DFT results

* gas-phase dissociative electron attachment e⁻ + RuCp(dmpd) → Ru(dmpd)⁻ + Cp, dmpd: 2,4-dimethylpentadienyl: PBE0-D3(BJ)//ωB97X-D3(BJ) (remark: not checked against measurements) thermochemical onset at 0 K 4.68 eV
* the gas-phase dissociative electron attachment e⁻ + RuCp(CO) → Ru(CO)⁻ + Cp: B2GP-PLYP-D3(BJ)//ωB97X-D3(BJ) (remark: not checked against measurements; spin-contaminated) thermochemical onset at 0 K 2.67 eV